formula  space group  system  functional  computed widest band gap in the vicinity of the Fermi level [eV]  computed E_gap (HOMO-LUMO) [eV]  observed
zinc tin oxide ZnSnO3  C2/m  -  DFT (PBEsol)  0.743  0.743  ZnSnO3 (phase not stated): band gap = 3.5 eV (1e+20 carriers per cm³)
yttrium gallium selenide YGaSe3  P3m1  neutral point defect v_Se (next to 3 Ga), supercell size: 35 atoms  DFT-LDA  0.337  0.337  -
indium sulfide InS  R3m  neutral point defect v_In (site 2 of 2), supercell size: 28 atoms  DFT-LDA  0.712  0.000  undoped InS (orthorhombic, Pnnm): band gap = 2.07 eV (4.2 K)
ordered Mg0.6Zn0.4O  R-3m  point defect P_O (next to 3 Mg and 3 Zn), 1 of 20 replaced  PBEsol+D3(BJ)  1.068  0.000  -